Computed values

Formula & Space group & Case & Functional & net spin magnetisation per cell [μ_B] & Largest local magnetic moment (spin contribution) [μ_B] \\
\hline
monoclinic ZrO2 & P21/c & In substituting for Zr, 1 in 16 & r2SCAN+D3(BJ)-ATM & 1 & 0.126 \\